crystal  space group  functional  volume [Å³/atom]
CaInTl<sub>2</sub>  P4/mmm  DFT-r2SCAN  27